DFT results

Formula, Symmetry, Case, Method, Remark, Result
gas-phase formation of Rh(NH2NH)(CO)2 and HCl from RhCl(CO)2 and N2H4 by protonolysis, -, -, transition-state theory with Eckart tunneling on PBE0-D3(BJ)//ωB97X-D3(BJ), "the same calculation in ωB97M-V missed its lab check on rates; overstated, as the saddle lies below the reactants; the pair may be trapped as a complex", log₁₀ of the rate coefficient in cm³ molecule⁻¹ s⁻¹ at 100 °C in the high-pressure limit -9.9; log₁₀ of the rate coefficient in cm³ molecule⁻¹ s⁻¹ at 200 °C in the high-pressure limit -10.3; log₁₀ of the rate coefficient in cm³ molecule⁻¹ s⁻¹ at 300 °C in the high-pressure limit -10.9; log₁₀ of the rate coefficient in cm³ molecule⁻¹ s⁻¹ at 400 °C in the high-pressure limit -11.6
alpha-quartz silicon dioxide, "P3_221, No. 154", "iron interstitial, total magnetic moment 3 μB for q = +1 and 4 μB for q = 0, metastable configuration at q = 0", r2SCAN, this method missed its lab check, ε(+/0) − Ev 5.64 eV; Ec − ε(+/0) 0.97 eV